Computed values

| Compound | Space group | System | Theory | Result | measured |
|---|---|---|---|---|---|
| TlCaSbCl$_6$ | P312, #149 | - | HSE | crystal density 3.170 g/cm³; mean nearest-neighbour distance 2.738 Å; lattice parameter along the a axis 7.076 Å; c-axis length 6.993 Å; ⟨d$_{NN}$⟩ (Tl site, 6-fold coordination) 3.280 Å | - |
| LaCoZn3 | Pm-3m | - | GGA-PBEsol | crystal density 6.955 g/cm³; mean nearest-neighbour distance 2.462 Å; lattice parameter along the a axis 4.548 Å; ⟨d$_{NN}$⟩ (La site, 12-fold coordination) 3.216 Å | - |
| palladium(II) selenide | Fm-3m, #225 | - | r²SCAN+rVV10 | crystal density 8.604 g/cm³; mean nearest-neighbour distance 2.615 Å; lattice parameter along the a axis 5.231 Å; minimum nearest-neighbour distance for Pd 2.615 Å | PdSe (P42/m): density = 7.8 g/cm³ |
| Hf$_2$TaTiCr$_8$ | P-4m2, #115 | - | r²SCAN | crystal density 9.881 g/cm³; mean nearest-neighbour distance 2.595 Å; lattice parameter along the a axis 4.917 Å; c-axis length 6.964 Å; ⟨d$_{NN}$⟩ (Ti site, 16-fold coordination) 2.913 Å | - |
| SrCoAl$_2$ | Cmcm, #63 | - | r²SCAN | crystal density 4.004 g/cm³; mean nearest-neighbour distance 2.605 Å; lattice parameter along the a axis 4.092 Å; unit-cell edge length b 11.40 Å; c-axis length 7.130 Å; ⟨d$_{NN}$⟩ (Co site, 6-fold coordination) 2.465 Å | - |
| Al$_3$SbAs$_2$ | P-3m1, #164 | ordered P3m1 structure with 17% unlike-atom pairs | r²SCAN | crystal density 4.884 g/cm³; mean nearest-neighbour distance 2.645 Å; lattice parameter along the a axis 3.786 Å; c-axis length 19.31 Å | - |
| Cu2Pt | P-3m1 | - | GGA-PBEsol | crystal density 13.89 g/cm³; mean nearest-neighbour distance 2.543 Å; lattice parameter along the a axis 2.659 Å; c-axis length 6.287 Å; ⟨d$_{NN}$⟩ (Cu site, 12-fold coordination) 2.615 Å | - |
| LaIr2Ga2 | P4/nmm | - | r²SCAN | crystal density 11.63 g/cm³; mean nearest-neighbour distance 2.658 Å; lattice parameter along the a axis 4.311 Å; c-axis length 10.18 Å; mean first-shell distance at the Ir site 2.512 Å | - |